Hf2GeO6 (I41/a) by HSE → net magnetic moment 0.00 μB/atom
YIrSn (P-62m) by r²SCAN → net magnetic moment 0.00 μB/atom
CPO2NF2 (I-4) by r2SCAN+D4 → net magnetic moment 0.00 μB/atom
Heusler Co2TiSn (Fm-3m) by GGA-PBE → net magnetic moment 0.50 μB/atom; vs measured: saturation moment per atom = 0.482 μB (L2_1)
Nb2 O11 Tm4 (P1) by GGA-PBE (remark: 4f moments left out) → net magnetic moment 0.00 μB/atom
Ni4AlSi (P-6) by r²SCAN → net magnetic moment 0.00 μB/atom
B4 Hf1 Ta1 (P6/mmm) by r²SCAN → net magnetic moment 0.00 μB/atom
B2 Mg1 Ni2 O6 (Pnn2) by r2SCAN+U → net magnetic moment 0.00 μB/atom
Li1 O4 V3 (C2/m) by r2SCAN+U → net magnetic moment 0.00 μB/atom
Rb2Co2O5 (C2/m) by r2SCAN+U → net magnetic moment 0.00 μB/atom
AgI (P321) by r²SCAN → net magnetic moment 0.00 μB/atom
HfMo4Si3 (C2/m) by GGA-PBE → net magnetic moment 0.00 μB/atom